Calculated properties

Al5InGa6O18 [P1] was studied in hybrid DFT (HSE06), where its theoretical band gap equals 4.68 eV.
MoVSeTe3 [#12] was studied in r²SCAN+rVV10, where its theoretical band gap equals 0.00 eV.
a HfPd5Cu2(100) slab [#139] (8.0 Å film) was studied in hybrid DFT (HSE06), where its theoretical band gap equals 0.00 eV.
Within HISS, a Ti2Cr2C3N(11-20) slab [#166] (7.3 Å film) is found to have a theoretical band gap of 0.00 eV.